First-principles data

Compound, Symmetry, Case, Method, Result
Mg2BeO3, #44, -, r²SCAN, static ε_r 8.7
Ta3NbC2N2, Pmm2, -, r²SCAN, EPC constant λ 0.945; electronic MFP λ_e (T = 300 K) 2.347 nm
InCuNi2, #47, -, DFT-LDA, calculated band gap 0.00 eV
Al2PSb, R3m, -3% biaxial strain in the (10-10) plane, r²SCAN, c-axis length 19.67 Å; mass per unit volume 3.611 g/cm³; average nearest-neighbor distance 2.413 Å; shortest center-to-vertex distance in the P coordination polyhedron 2.331 Å; maximum first-shell bond length around phosphorus 2.474 Å; (10-10) out-of-plane strain 2.038 %
Sc4Bi3SbSe4, I4mm, -, GGA-PBEsol, longitudinal acoustic velocity (polycrystalline average) 3.786 km s⁻¹; polycrystalline shear wave velocity 2.205 km s⁻¹; Debye characteristic temperature from elastic data 251.9 K
2H-gallium(III) phosphide, -, uniaxially strained by +1.6% along [11-20], DFT-LDA, "energy relative to the unstrained structure 2.162 meV atom⁻¹; σ (uniaxial, tension positive) 2.196 GPa"
KRb2TeF, #123, -, r²SCAN, average volume per atom 32.3 A^3/atom
Nb2SrBaO6, #225, pressurized to 2.5 GPa, GGA-PBEsol, mean density of states in a window of roughly ±0.2 eV centred on E_F 0.233 states/eV per atom